Calculated properties

According to r2SCAN+rVV10 shifted to the HSE06 gap, GaBr2F (Pnna) has an energy at which direct absorption first reaches 1 per micrometre of 4.54 eV, a computed absorption onset energy minus bandgap of 0.16 eV, an energy at which direct absorption first reaches 10 per micrometre of 5.37 eV, an α_dir(589 nm) of 0.00 per μm and a theoretical maximum power conversion efficiency of a 0.5 μm thick solar cell from direct absorption of 0.0 %.
At the r2SCAN+rVV10 shifted to the HSE06 gap level, C3H6S4 (P2_1/c, monoclinic) shows an energy at which direct absorption first reaches 1 per micrometre of 3.99 eV, a computed absorption onset energy minus bandgap of 0.12 eV, an energy at which direct absorption first reaches 10 per micrometre of 4.33 eV, an α_dir(589 nm) of 0.00 per μm and a theoretical maximum power conversion efficiency of a 0.5 μm thick solar cell from direct absorption of 0.0 %.
At the r2SCAN+rVV10 shifted to the HSE06 gap level, the cesium potassium yttrium bromide Cs2KYBr6 (P2_1/c, monoclinic) shows an energy at which direct absorption first reaches 1 per micrometre of 5.86 eV, a computed absorption onset energy minus bandgap of 0.11 eV, an energy at which direct absorption first reaches 10 per micrometre of 5.97 eV, an α_dir(589 nm) of 0.00 per μm and a theoretical maximum power conversion efficiency of a 0.5 μm thick solar cell from direct absorption of 0.0 %.
At the r2SCAN shifted to the HSE06 gap+SOC level, the lead gallium fluoride Pb5Ga3F19 (I4cm, tetragonal) shows an energy at which direct absorption first reaches 1 per micrometre of 5.92 eV, a computed absorption onset energy minus bandgap of 0.13 eV, an energy at which direct absorption first reaches 10 per micrometre of 6.39 eV, an α_dir(589 nm) of 0.00 per μm and a theoretical maximum power conversion efficiency of a 0.5 μm thick solar cell from direct absorption of 0.0 %.